DFT results

At the r2SCAN+rVV10 level, Fm-3m TiC (100) covered by I4_1/amd ZrSiO4 (110) (remark: this method missed its lab check) shows an out-of-plane electronic dielectric constant of the film of 3.83.
At the r2SCAN with HSE06 band edges level, HfSn/Si (110) (remark: this method failed its lab check) shows a Schottky barrier height for electrons of 0.16 eV and a Schottky barrier height for holes of 0.95 eV.
According to r2SCAN+rVV10 with HSE06 band edges, a vertical PtTe2/GaS heterostructure of monolayers (remark: this method failed a lab check: barrier for holes) has a valence band offset of the bottom layer with respect to the top layer of -2.295 eV.
According to r2SCAN, Se substituting for Ge at the interface between GaAs and the Ge(110) substrate (2D concentration of 1.46×10¹⁴ atoms per cm²) has an energy of segregation from the germanium interior to the interface of -0.30 eV and a change in the band offsets of GaAs relative to Ge of 0.39 eV.
At the r2SCAN+rVV10 level, P-421c Pd4Se(001) on R-3c LaAlO3(01-12) shows a shortest nearest-neighbor distance across the interface of 2.10 Å.
At the r2SCAN+rVV10 level, Sn(100) on PdCoO2(01−12) (delafossite structure) (remark: this method failed its lab check) shows a reversible work per unit area to separate the interface into two free surfaces of 1.42 J/m^2, a W_adh (upper limit 2 × metal surface energy) of 1.19 J/m^2 and an equilibrium contact angle of 0 deg.
According to r2SCAN+rVV10, I4/mmm Ca4Sb2O (001) covered by P4/mmm TiAlN2 (001) [rock salt (100)] has a shortest nearest-neighbor distance across the interface of 2.51 Å and an interfacial dipole of -0.85 eV.
According to r2SCAN with HSE06 band edges, CoGa/c-BN (110) (remark: this method failed its lab check) has a Schottky barrier height for electrons of 2.97 eV and a Schottky barrier height for holes of 2.82 eV.